First-principles data

Formula; Space group; Functional; Remark; Mean electron mass [electron masses]
Zr2Pt2GeSn; R3m; DFT-LDA; -; 0.98
TaRuAs; F-43m; DFT (r2SCAN); doubtful; 0.31
MgHe2TiF6; Fm-3m; DFT (PBEsol); doubtful; 5.64
SrCu2SiS4; I-42m; WC; -; 0.25
Ba2LuFeO6; Fm-3m; DFT (PBEsol); not the ground state; 0.68
CuHg2AlS4; I-4; DFT (r2SCAN); -; 0.10
MgCd2SbClI2; Pm; EV93; -; 0.26
Li2TaNbO6; P1; r2SCAN+D3(BJ); doubtful; 3.20
Rb2CaCd2O4; C2/m; DFT (r2SCAN); -; 0.43
HfZr2S5Se; P3m1; r2SCAN+D3(BJ); -; 0.66
Hg2SnSiP4; I-4; vdW-DF-C09; -; 0.05
In6P5Sb; C222; DFT (PBEsol); doubtful: the gap is so narrow that the bands may be inverted; 0.02